Computed values

## WMoTe2Se2 in P3m1
r2SCAN+rVV10 results
dE_g/dP: 51.8 meV/GPa
calculated hydrostatic deformation potential of the gap (dE_g/dlnV): -1.91 eV
calculated slope of the minimum direct gap vs. ln(V/V_0): -1.91 eV
bulk modulus B: 36.8 GPa

## Bi2Mo3O10(TeO3)2 in C2/c, No. 15
DFT-r2SCAN results
dE_g/dP: -53.0 meV/GPa
calculated hydrostatic deformation potential of the gap (dE_g/dlnV): 2.66 eV
calculated slope of the minimum direct gap vs. ln(V/V_0): 2.72 eV
bulk modulus B: 50.3 GPa

## PdGaRhO6 in P42nm, No. 102
DFT-r2SCAN results
dE_g/dP: -5.0 meV/GPa
calculated hydrostatic deformation potential of the gap (dE_g/dlnV): 1.12 eV
calculated slope of the minimum direct gap vs. ln(V/V_0): 0.95 eV
volume dependence of the magnetic moment, ∂ln m/∂ln V: 0.69
bulk modulus B: 227 GPa

## SrMnPF in P4/nmm, No. 129
DFT-r2SCAN results
dE_g/dP: -28.6 meV/GPa
calculated hydrostatic deformation potential of the gap (dE_g/dlnV): 1.78 eV
calculated slope of the minimum direct gap vs. ln(V/V_0): 1.56 eV
volume dependence of the magnetic moment, ∂ln m/∂ln V: 0.42
bulk modulus B: 62.2 GPa